When MgScPt (space group Cmcm) (-3% (001) biaxial strain) is calculated with HSE06, the theoretical band gap is 0.00 eV.
When Ti3Ir2NiAl3 (space group P-62m) (+1.5% (0001) biaxial strain) is calculated with r²SCAN+rVV10, the volume is 14.9 Å³ per atom.
We ran TPSS on CsCl-type iron monosilicide (+2% (110) biaxial strain) (remark: doubtful) and found that its mean Fermi velocity is 1.488 10⁵ m/s.
When MgSn4Se5 (space group C2/m) is calculated with r2SCAN, the formation energy is -0.59 eV per atom.